Computed values

At the DFT-r2SCAN level, polar Pca2₁ ZrO2 with cation-site fractions of 3.12% La and 3.12% V (stress-free, one quasi-random Zr30LaVO64 cell, single domain, axis 1 the long one and 3 along the polarization as counted from fluorite) (remark: not checked against measurements) shows an elastic constant C44 of 77 GPa, an elastic constant C55 of 62 GPa and an elastic constant C66 of 99 GPa. At the DFT-r2SCAN level, vacancy-compensated Ho-doped Pca2₁ ZrO2, Ho on 18.8% of cation sites and vacancies on 4.69% of O sites (stress-free, one quasi-random Zr26Ho6O61 cell, single domain, axis 1 the long one and 3 along the polarization as counted from fluorite) (remark: not checked against measurements; the polar phase is strongly distorted; a more distorted form of the stress-free polar phase is lower) shows an elastic constant C44 of 63 GPa, an elastic constant C55 of 53 GPa and an elastic constant C66 of 73 GPa. According to r2SCAN+rVV10, polar Pca2₁ ZrO2 with cation-site fractions of 3.12% Si and 3.12% Ti (stress-free, one quasi-random Zr30SiTiO64 cell, single domain, axis 1 the long one and 3 along the polarization as counted from fluorite) (remark: not checked against measurements; the polar phase is strongly distorted) has an elastic constant C44 of 68 GPa, an elastic constant C55 of 45 GPa and an elastic constant C66 of 70 GPa.